{"compound": "AgBF₄", "space_group": "Cmcm, no. 63", "method": "DFT-PBEsol", "electron effective mass m* [m_e]": 0.63}
{"compound": "SrOCl", "space_group": "C2/m", "method": "MN15-L", "electron effective mass m* [m_e]": 1.00}
{"compound": "RbCsO", "space_group": "F-43m, no. 216", "method": "LAK", "electron effective mass m* [m_e]": 0.36}
{"compound": "Cs₂K₂GaI₅", "space_group": "C2, no. 5", "method": "SG4", "remark": "doubtful", "electron effective mass m* [m_e]": 0.68}
{"compound": "AgSbF₄", "space_group": "P4/mmm, no. 123", "method": "TASK", "electron effective mass m* [m_e]": 0.54}
{"compound": "KRhTe₂", "space_group": "P-3m1, no. 164", "method": "DFT (r2SCAN)", "electron effective mass m* [m_e]": 0.28}
{"compound": "RbYSeTe", "space_group": "R3m, no. 160", "method": "hybrid DFT (HSE06)", "electron effective mass m* [m_e]": 0.50}
{"compound": "KRbH2I4", "space_group": "I422", "method": "DFT (r2SCAN)", "electron effective mass m* [m_e]": 0.75}
{"compound": "Pb3SeO4I2", "space_group": "Amm2", "method": "hybrid DFT (HSE06)", "electron effective mass m* [m_e]": 0.45}
{"compound": "ordered PbCdSe₀.₅Te₁.₅", "space_group": "Pm, no. 6", "method": "DFT-PBEsol", "electron effective mass m* [m_e]": 0.11}
{"compound": "AgAlSSe", "space_group": "I2₁2₁2₁, no. 24", "method": "hybrid DFT (HSE06)", "electron effective mass m* [m_e]": 0.20}
{"compound": "MgV₂F₆", "space_group": "C2/m, no. 12", "method": "HSE06+D3(BJ)", "remark": "not the ground state", "electron effective mass m* [m_e]": 0.59}
{"compound": "ordered Ba₀.₄Sr₀.₄Ca₀.₂O", "space_group": "Cm, no. 8", "method": "r2SCAN+D3(BJ)", "remark": "doubtful", "electron effective mass m* [m_e]": 0.55}
{"compound": "CaMgBiCl", "space_group": "R-3m, no. 166", "method": "DFT (LDA)", "electron effective mass m* [m_e]": 0.33}
{"compound": "MgPbHg₂S₄", "space_group": "Cm, no. 8", "method": "mTASK", "electron effective mass m* [m_e]": 0.21}
{"compound": "InAl3P2Sb2", "space_group": "P-4m2", "method": "AM05", "electron effective mass m* [m_e]": 0.20}
{"compound": "RbCd2BO3Br2", "space_group": "R32", "method": "DFT (r2SCAN)", "electron effective mass m* [m_e]": 0.48}
{"compound": "ordered Hg₀.₂Mg₀.₈Se₀.₈Te₀.₂", "space_group": "Imm2, no. 44", "method": "DFT-PBEsol", "electron effective mass m* [m_e]": 0.16}
{"compound": "NaTlSe₂S", "space_group": "Cm, no. 8", "method": "DFT (LDA)", "electron effective mass m* [m_e]": 0.18}
{"compound": "Rb₂ThBr₂I₄", "space_group": "C2/m, no. 12", "method": "DFT-PBEsol", "electron effective mass m* [m_e]": 1.41}
{"compound": "ordered SbSeI₀.₅Cl₀.₅", "space_group": "C2/m, no. 12", "method": "HSE06+D3(BJ)", "electron effective mass m* [m_e]": 0.25}
{"compound": "ordered Sc₀.₄In₀.₂Al₀.₄N", "space_group": "R3m, no. 160", "method": "r2SCAN+D3(BJ)", "electron effective mass m* [m_e]": 0.51}
{"compound": "InAl4P3As2", "space_group": "I-4m2", "method": "hybrid DFT (HSE06)", "electron effective mass m* [m_e]": 0.38}
{"compound": "MnNi2O6", "space_group": "P-31m", "method": "MGGAC", "electron effective mass m* [m_e]": 1.09}
{"compound": "Tl2SBr2Cl4", "space_group": "I4/mmm", "method": "DFT-PBEsol", "electron effective mass m* [m_e]": 0.43}
{"compound": "MgBeO₂", "space_group": "Cm, no. 8", "method": "DFT-PBEsol", "electron effective mass m* [m_e]": 0.42}
{"compound": "Sr2SF2", "space_group": "I4/mmm", "method": "DFT (r2SCAN)", "electron effective mass m* [m_e]": 0.76}
{"compound": "Li₂AlBSe₄", "space_group": "I-4, no. 82", "method": "rVV10+U", "electron effective mass m* [m_e]": 0.43}
{"compound": "KCuS", "space_group": "Cmcm", "method": "DFT-PBEsol", "electron effective mass m* [m_e]": 0.14}
{"compound": "CdPb₃Se₂STe", "space_group": "Cm, no. 8", "method": "DFT-PBEsol", "electron effective mass m* [m_e]": 0.36}
{"compound": "Ba3SiO5", "space_group": "P-43m", "method": "DFT-PBEsol", "electron effective mass m* [m_e]": 0.40}
{"compound": "LaGaSe₂", "space_group": "Pmc2₁, no. 26", "method": "DFT (r2SCAN)", "electron effective mass m* [m_e]": 0.58}